DFT results

| Crystal | Symmetry | Case | Method | Remark | Result |
|---|---|---|---|---|---|
| VPd4Si5 | P3m1 | - | MACE-MPA-0 (machine-learned potential) | - | lowest ω_opt(Γ) (< 0 if imaginary) 40.25 1/cm |
| SrZnTi2N4 | P4mm | - | GGA-PBEsol | - | lowest ω_opt(Γ) (< 0 if imaginary) -224.7 1/cm |
| NpAg4O5 | #87 | - | SevenNet-0 (machine-learned potential) | - | lowest ω_opt(Γ) (< 0 if imaginary) 43.52 1/cm |
| YLi2Ga2 | I4/mmm | - | PET-OMat-S (machine-learned potential) | - | lowest ω_opt(Γ) (< 0 if imaginary) 37.69 1/cm |
| Zr3CN2 | #194 | - | PET-OMat-S (machine-learned potential) | - | lowest ω_opt(Γ) (< 0 if imaginary) 73.55 1/cm |
| AlRhPtRu | #216 | - | rVV10 | - | lowest ω_opt(Γ) (< 0 if imaginary) 84.38 1/cm |
| RhSrCl6 | #166 | - | SevenNet-0 (machine-learned potential) | - | lowest ω_opt(Γ) (< 0 if imaginary) 28.76 1/cm |
| C32H26P2O4 | P-1 | - | r2SCAN+D3(BJ) | - | lowest ω_opt(Γ) (< 0 if imaginary) 44.26 1/cm; mean high-frequency relative permittivity 3.701; directionally averaged long-wavelength refractive index 1.924 |
| AlCr3N2 | #194 | - | GGA-PBEsol | - | lowest ω_opt(Γ) (< 0 if imaginary) 62.76 1/cm |
| CaMgTa4O10 | Amm2 | - | MACE-MPA-0 (machine-learned potential) | doubtful: it relaxed to a cell whose proportions differ from the given one's by over 8% | lowest ω_opt(Γ) (< 0 if imaginary) -51.82 1/cm |
| Sn6CuCo | #148 | - | HSE | - | lowest ω_opt(Γ) (< 0 if imaginary) 30.22 1/cm |
| Au5La | #216 | - | HSE | - | lowest ω_opt(Γ) (< 0 if imaginary) 38.93 1/cm |
| Zn5SnSeTe5 | #8 | - | PET-OMAD-S (machine-learned potential) | - | lowest ω_opt(Γ) (< 0 if imaginary) -38.19 1/cm |
| Pb2CaSrS4 | #74 | - | MACE-MPA-0 (machine-learned potential) | - | lowest ω_opt(Γ) (< 0 if imaginary) 33.21 1/cm |
| Ta8Ru3Zn | P4/mmm | - | MACE-MPA-0 (machine-learned potential) | - | lowest ω_opt(Γ) (< 0 if imaginary) 39.11 1/cm |
| Hf2S3Se | #8 | - | rVV10 | - | lowest ω_opt(Γ) (< 0 if imaginary) 52.95 1/cm |
| AgBa2LiP2 | #187 | - | r²SCAN | - | lowest ω_opt(Γ) (< 0 if imaginary) 66.96 1/cm |
| MoRh4 | I4/mmm | - | PET-MAD-S 1.6 (machine-learned potential) | - | lowest ω_opt(Γ) (< 0 if imaginary) 92.34 1/cm |
| InAlB2N4 | P3m1 | - | MACE-MPA-0 (machine-learned potential) | - | lowest ω_opt(Γ) (< 0 if imaginary) 73.29 1/cm |
| Sn2FeMn | #123 | - | PET-OMat-S (machine-learned potential) | not the ground state | lowest ω_opt(Γ) (< 0 if imaginary) 99.94 1/cm |
| BiTi2Zr2Sb | #107 | - | HSE | - | lowest ω_opt(Γ) (< 0 if imaginary) 76.50 1/cm |
| AlCoW2Nb4 | #166 | - | GGA-PBEsol | - | lowest ω_opt(Γ) (< 0 if imaginary) 102.1 1/cm |
| C10H4Cl4N2O2 | C2/c | at 3 GPa | r2SCAN+D3(BJ) | - | lowest ω_opt(Γ) (< 0 if imaginary) 31.88 1/cm |
| Al4Ga2Sb5P | #156 | - | PET-OMat-S (machine-learned potential) | - | lowest ω_opt(Γ) (< 0 if imaginary) 30.33 1/cm |
| Ru2CaBGe2 | #123 | - | GGA-PBEsol | - | lowest ω_opt(Γ) (< 0 if imaginary) 32.05 1/cm |
| Hg2Cd2STe3 | #160 | - | Stillinger-Weber (force field) | - | lowest ω_opt(Γ) (< 0 if imaginary) 30.53 1/cm |
| Sr2Pd4ZnPb3 | P-4m2 | - | HSE | - | lowest ω_opt(Γ) (< 0 if imaginary) -29.77 1/cm |
| GaFeHf4 | #124 | - | SevenNet-0 (machine-learned potential) | - | lowest ω_opt(Γ) (< 0 if imaginary) 65.33 1/cm |
| Co2WSi2 | I4/mmm | - | GGA-PBEsol | - | lowest ω_opt(Γ) (< 0 if imaginary) 103.1 1/cm |
| AuMnSc2C | #123 | - | r²SCAN | not the ground state; doubtful | lowest ω_opt(Γ) (< 0 if imaginary) 74.36 1/cm |
| In4BAs3Sb2 | #8 | - | MACE-MPA-0 (machine-learned potential) | - | lowest ω_opt(Γ) (< 0 if imaginary) 42.48 1/cm |
| Ga6NiSr | #123 | - | r²SCAN | - | lowest ω_opt(Γ) (< 0 if imaginary) 66.33 1/cm |